{"compound": "Bi5SbS9", "space_group": "Cm", "method": "MACE-MPA-0+D3(BJ) (machine-learned potential)", "isotropic shear modulus μ (Hill approximation) [GPa]": 16.83, "Hill-averaged Young's modulus [GPa]": 42.52, "largest normal-mode wavenumber at the simulation cell's Brillouin-zone center [cm-1]": 275.3, "νH": 0.263}